Computed values

When C$_{14}$H$_{9}$I [No. 62] (pressure: 3 GPa) is calculated with r2SCAN+D3(BJ) (remark: doubtful), the electron effective mass is 0.98 electron masses.